Calculated properties

Q: What does rev-vdW-DF2 give for the band of the antisymmetric N-H stretch of NH2 bonded to Si (2 modes per cell) at the reacting site after the step N-H* + HfCl4 → N-HfCl3* + HCl on NH2/H-terminated Si(100)-(2×1) (one of each per dimer, all NH2 on the same side of the dimer row) (1.2 nm² cell) (remark: not checked against measurements; the product may have lower forms)?
A: The IR intensity per cell from the dynamic dipole normal to the surface is 2.9 km/mol.

Task: estimate the rev-vdW-DF2 result for the band of the O-H stretch of hydrogen-bonded OH bonded to Si (the lower in wavenumber of 2 such; one mode per cell) at the reacting site before the step O-H* + SiMe2(NMe2)2 → O-SiMe(NMe2)2* + CH4 on amorphous SiO2 surface model (OH coverage = 4.1 nm⁻²) (1.5 nm² cell) (remark: not checked against measurements; one small patch, and a learned potential made the glass).
Answer: IR intensity per cell from the dynamic dipole normal to the surface 0.0 km/mol

Q: What does r2SCAN+rVV10 give for the band of the umbrella of CH3 bonded to N (4 modes per cell) at the reacting site after the step N-H* + HfCp(NMe2)3 → N-Hf(C5H5)(NMe2)2* + HNMe2 on β-Si3N4(0001) with surface densities of 6.0 nm⁻² for NH2 and 6.0 nm⁻² for NH (1.5 nm² cell) (remark: not checked against measurements; the product may have lower forms)?
A: The IR intensity per cell from the dynamic dipole normal to the surface is 0.7 km/mol.